First-principles data

formula & symmetry & functional & bulk modulus K [GPa] \\
\hline
SrCaAu2Ga2 & P-3m1 & PET-MAD-S 1.6 (machine-learned potential) & 50 \\
Hf3Ta4TiSi4 & Amm2 & r2SCAN & 183 \\
Nb8ReWMo2 & C2/m, no. 12 & MACE-MPA-0 (machine-learned potential) & 231 \\
Cs2AuP & Cmcm, no. 63 & PBEsol & 20 \\
Ga2Al5P5As2 & Cm, no. 8 & PBEsol & 82 \\
Co5CuAl6 & Cmmm & PBEsol & 178 \\
Pt2NiAg & R-3m, no. 166 & EAM (force field) & 189 \\
Fe2PtNi4 & Cm, no. 8 & EAM (force field) & 171 \\
Ti2CoNiGe2 & Pmc21, no. 26 & PET-OMat-S (machine-learned potential) & 155 \\
Cd2ZnS2Se & Cmc21, no. 36 & MACE-MPA-0 (machine-learned potential) & 52 \\
In2Ga3P2Sb3 & Cm, no. 8 & PBEsol & 56 \\
Sc3RhPt3 & R-3, no. 148 & PBEsol & 150 \\
Cu2AsSe2S & Cmc21, no. 36 & PBEsol & 57 \\
aluminum niobate & I41md, no. 109 & SevenNet-0 (machine-learned potential) & 207 \\
Ra2TeF2 & I4/mmm, no. 139 & PET-MAD-S 1.6 (machine-learned potential) & 25 \\
AgCuIn2Bi2 & F222, no. 22 & PBEsol & 66 \\